| formula | system | functional | remark | energy of the heaped or upright form less the flat-lying form [eV] |
|---|---|---|---|---|
| 3-atom Co cluster on the bare GaN(10-10) surface | unreacted with the surface | rev-vdW-DF2 | the same calculation in r2SCAN+rVV10 missed its lab check; a much lower form may have been missed | 2.09 |
| clean m-HfO2(-111) surface with an adsorbed Ru_4 cluster | unreacted with the surface | HSE06+D3(BJ)//r²SCAN+rVV10 | the same calculation in r2SCAN+rVV10 missed its lab check; the program warned about an electronic state | 0.39 |
| Rh_3 cluster on monolayer WS2 | unreacted with the surface | GGA-PBEsol | the same calculation in r2SCAN+rVV10 missed its lab check | 0.80 |
| 3-atom Cu cluster on TiN(111), with a full layer of O in the places of the next N, and H on one O in three | unreacted with the surface | RPBE | the same calculation in r2SCAN+rVV10 missed its lab check; an idealized termination | -1.27 |
| 2-atom Ag cluster on the bare TiC(100) surface | unreacted with the surface | r²SCAN+rVV10 | this method missed its lab check | 0.69 |
| Ru_4 cluster on monolayer WSe2 | unreacted with the surface | HSE06+D3(BJ)//r²SCAN+rVV10 | the same calculation in r2SCAN+rVV10 missed its lab check | -0.25 |
| cluster of 5 Au atoms on a 1L h-BN sheet | unreacted with the surface | rev-vdW-DF2 | the same calculation in r2SCAN+rVV10 missed its lab check | 0.08 |
| W_4/Si(100)-p(2×2), clean, asymmetric dimers | unreacted with the surface | HSE06+D3(BJ)//r²SCAN+rVV10 | the same calculation in r2SCAN+rVV10 missed its lab check; an atom lies within the surface; a much lower form may have been missed; rests on an intact structure that is metastable against reacting with the surface; the flat form isn't level | 1.03 |